With r2SCAN, we obtain for a body-centered tetragonal indium(001) slab a surface energy of 0.35 J/m2. In the lab, In (I4/mmm) shows a mean surface energy of 0.63 J/m² (generally measured just below the melting point).
With r2SCAN, we obtain for GaGeO3 [P-31m] a shear elastic modulus of 63 GPa and an E-modulus of 165 GPa.
With PBEsol, we obtain for the Ba-Mg compound Ba4Mg [I4/mmm] a shear elastic modulus of 6 GPa and an E-modulus of 15 GPa.
With r2SCAN, we obtain for the hafnium cobalt silicide HfCo2Si2 [I4/mmm] a formation enthalpy of -0.69 eV per atom.